With r²SCAN+SOC, we obtain for HgCdS2 in P21/m a valence-band spin splitting of 0.00 meV, a VB spin-splitting coefficient α of 0.00 eV Å, a conduction band spin-splitting energy of 0.00 meV and a conduction-band spin-splitting coefficient α of 0.00 eV Å.

Calculations on C8H10Ag2N6O4S in C2/c with r²SCAN+SOC yield a valence-band spin splitting of 0.00 meV, a VB spin-splitting coefficient α of 0.00 eV Å, a conduction band spin-splitting energy of 0.00 meV and a conduction-band spin-splitting coefficient α of 0.00 eV Å.

Calculations on Ba3Al10GeO20 in C2/m with r²SCAN+SOC yield a valence-band spin splitting of 0.00 meV, a VB spin-splitting coefficient α of 0.00 eV Å, a conduction band spin-splitting energy of 0.00 meV and a conduction-band spin-splitting coefficient α of 0.00 eV Å.

Calculations on C18H16N2S2 in P21/c with r²SCAN+SOC yield a valence-band spin splitting of 0.00 meV, a VB spin-splitting coefficient α of 0.00 eV Å, a conduction band spin-splitting energy of 0.00 meV and a conduction-band spin-splitting coefficient α of 0.00 eV Å.

Calculations on RaCa2In6O12 in P-6 with r²SCAN+SOC yield a valence-band spin splitting of 2 meV and a conduction band spin-splitting energy of 0.00 meV.

Calculations on Rb2SnBr2Cl2 in I4/mmm with r²SCAN+SOC yield a valence-band spin splitting of 0.00 meV, a VB spin-splitting coefficient α of 0.00 eV Å, a conduction band spin-splitting energy of 0.00 meV and a conduction-band spin-splitting coefficient α of 0.00 eV Å.

With r²SCAN+SOC, we obtain for CsNaTiSe3 in Cmcm a valence-band spin splitting of 0.00 meV, a VB spin-splitting coefficient α of 0.00 eV Å, a conduction band spin-splitting energy of 0.00 meV and a conduction-band spin-splitting coefficient α of 0.00 eV Å.

With r²SCAN+SOC, we obtain for silicon(IV) oxide (SiO2) in Cm a valence-band spin splitting of 0.00 meV and a conduction band spin-splitting energy of 0.00 meV.

Calculations on C15H13Cl2N3O5 in Cc with r²SCAN+SOC yield a valence-band spin splitting of 0.00 meV and a conduction band spin-splitting energy of 0.00 meV.

Calculations on AgBSe2 in Cm with r²SCAN+SOC yield a valence-band spin splitting of 0.00 meV, a VB spin-splitting coefficient α of 0.16 eV Å, a conduction band spin-splitting energy of 0.00 meV and a conduction-band spin-splitting coefficient α of 0.30 eV Å.

With r²SCAN+SOC, we obtain for HfOS in P4/nmm a valence-band spin splitting of 0.00 meV, a VB spin-splitting coefficient α of 0.00 eV Å, a conduction band spin-splitting energy of 0.00 meV and a conduction-band spin-splitting coefficient α of 0.00 eV Å.

Calculations on Pb7Cl2F12 in P-6 with r²SCAN+SOC yield a valence-band spin splitting of 0.00 meV and a conduction band spin-splitting energy of 250 meV.